Simulation summary

Task: estimate the HSE06 result for defect complex of an oxygen vacancy and an added nitrogen atom near the a-Al2O3/a-InGa3Zn2O8 heterointerface (4.9 Å into the amorphous InGa3Zn2O8 from interface 1) (remark: one site in one model; includes a wider rearrangement of the stack; this method missed its lab check).
Answer: ε(+3/+2) − E_VBM, a-InGa3Zn2O8 1.35 eV

Task: estimate the HSE06 result for V_O near the a-HfO2/a-InGa3Zn2O8 interface (6.3 Å into the amorphous InGa3Zn2O8 from interface 1) (remark: one site in one model; the glass itself may hold the carrier; a nearby site is lower; a lower state of another sort isn't counted; a lower structure may be missing; this method missed its lab check).
Answer: ε(+2/0) − E_VBM, a-InGa3Zn2O8 2.04 eV